Calculated properties

compound, system, method, remark, result
polar Pca2₁ phase of ZrO2 with 6.25 cat.% Y and compensating vacancies on 1.56% of O sites, "(001) film at +2% biaxial strain, one quasi-random Zr30Y2O63 cell, lowest unconstrained path found for polarization reversal in 32 formula units", r²SCAN+rVV10, -, cell volume per cation at the saddle point 35.39 Å^3; theoretical VBM–CBM gap (at the transition state) 3.97 eV
"GaN with dual cation substitution by Ca (25%) and Zr (25%) in the layered-hexagonal (h-BN-type) phase, layers held planar", "stress-free, one quasi-random Ga24Ca12Zr12N48 cell", r²SCAN+rVV10, -, unit-cell volume per cation site 26.51 Å^3; c/a ratio 1.304
12.5% Si-substituted polar orthorhombic HfO2 (Pca21) with layer-by-layer dopant filling of adjacent cation planes normal to a, "stress-free, Hf28Si4O64 cell", r²SCAN+rVV10, -, unit-cell volume per cation site 32.31 Å^3; avg. polar displacement of anions vs. ideal fluorite lattice sites 0.197 Å
antipolar orthorhombic ZrO2 (Pbca) with 6.25% of the cations replaced by Sc and 3.12% of the anions by F, "stress-free, one quasi-random Zr30Sc2O62F2 cell", r²SCAN+rVV10, -, unit-cell volume per cation site 33.62 Å^3
Pca2_1 ZrO2:Sn with 3.12% Sn on the cation sublattice and 1.56% uncompensated O vacancies on the O sublattice, "stress-free, one quasi-random Zr31SnO63 cell, uniform polarization reversal with the polar and spacer layers swapping roles", r²SCAN+rVV10, -, cell volume per cation at the saddle point 34.14 Å^3; theoretical VBM–CBM gap (at the transition state) 3.02 eV
"ZrO2 (polar orthorhombic, No. 29) doped with Sc and Nb on 6.25% and 6.25% of the cation sites respectively", "stress-free, one quasi-random Zr28Sc2Nb2O64 cell, uniform polarization reversal with the polar and spacer layers swapping roles", r²SCAN+rVV10, another path to the same state is lower, cell volume per cation at the saddle point 36.07 Å^3; theoretical VBM–CBM gap (at the transition state) 4.04 eV
"Ca and Ti co-doped wurtzite GaN (4.17% and 4.17% of cation sites, respectively)", "stress-free, one quasi-random Ga44Ca2Ti2N48 cell", r²SCAN+rVV10, -, unit-cell volume per cation site 23.13 Å^3; c/a ratio 1.620; u_avg (wurtzite internal parameter) 0.3778
wurtzite AlN containing 41.7 at.% gadolinium relative to total cations, "stress-free, one quasi-random Al28Gd20N48 cell", r²SCAN+rVV10, -, unit-cell volume per cation site 26.78 Å^3; c/a ratio 1.549; u_avg (wurtzite internal parameter) 0.3914
"Sc-substituted GaN in the layered hexagonal phase, kept flat, with Sc at 33.3% cation-site occupancy", "clamped to the wurtzite phase's (0001) plane at 0% biaxial strain, one quasi-random Ga32Sc16N48 cell", r²SCAN+rVV10, -, "unit-cell volume per cation site 22.76 Å^3; c/a ratio 1.464; σ∥ (mean in-plane stress, tensile positive) -20.3 GPa"
zirconium-substituted tetragonal HfO2 (P42/nmc) with a cation doping level of 75% and sequential dopant filling of adjacent cation layers parallel to (100) of the ferroelectric phase, "stress-free, Zr24Hf8O64 cell", r²SCAN+rVV10, -, unit-cell volume per cation site 33.42 Å^3
tetragonal (P42/nmc) Hf0.5Zr0.5O2:Nd with Nd at a cation-site fraction of 12.5% and compensating V_O at an O-site fraction of 3.12%, "stress-free, one quasi-random Hf14Zr14Nd4O62 cell", r²SCAN+rVV10, -, unit-cell volume per cation site 34.10 Å^3
tetragonal (P42/nmc) ZrO2:Ga with Ga at a cation-site fraction of 6.25% and compensating V_O at an O-site fraction of 1.56%, "clamped to the polar phase's (001) plane at 0% biaxial strain, in its own lowest orientation, one quasi-random Zr30Ga2O63 cell", r²SCAN+rVV10, -, "unit-cell volume per cation site 33.65 Å^3; σ∥ (mean in-plane stress, tensile positive) 1.1 GPa"
HfO2 in the polar orthorhombic Pca2_1 phase, "(111) film at +3% biaxial strain, uniform polarization reversal with the polar and spacer layers swapping roles", r²SCAN+rVV10, -, cell volume per cation at the saddle point 35.44 Å^3; theoretical VBM–CBM gap (at the transition state) 5.55 eV
"magnesium-doped Hf0.5Zr0.5O2, monoclinic P21/c polymorph, 6.25% cation-site substitution, 3.12% of O sites vacant as compensation", "clamped to the polar phase's (111) plane at +2% biaxial strain, in its own lowest orientation, one quasi-random Hf15Zr15Mg2O62 cell", r²SCAN+rVV10, -, "unit-cell volume per cation site 33.56 Å^3; σ∥ (mean in-plane stress, tensile positive) -2.0 GPa"
cubic zinc-blende AlN with 33.3% of the cations substituted by Dy, "stress-free, one quasi-random Al32Dy16N48 cell", r²SCAN+rVV10, -, unit-cell volume per cation site 25.15 Å^3
tetragonal (P42/nmc) ZrO2:La with La at a cation-site fraction of 6.25% and compensating V_O at an O-site fraction of 1.56%, "clamped to the polar phase's (111) plane at -2% biaxial strain, in its own lowest orientation, one quasi-random Zr30La2O63 cell", r²SCAN+rVV10, -, "unit-cell volume per cation site 34.09 Å^3; σ∥ (mean in-plane stress, tensile positive) -1.9 GPa"